First-principles data

## intermetallic HfIrAl5 (P4/mmm)
DFT (r2SCAN) results
nearest neighbours (Ir–Al): 2.50 Å
nearest neighbours (Al–Al): 2.73 Å
nearest neighbours (Hf–Al): 2.89 Å

## Fe4CoPtSi2 (P-4m2)
DFT (r2SCAN) results
mean Bader charge (Fe): 0.26 e
mean Bader charge (Co): -0.28 e
mean Bader charge (Pt): -1.38 e
mean Bader charge (Si): 0.30 e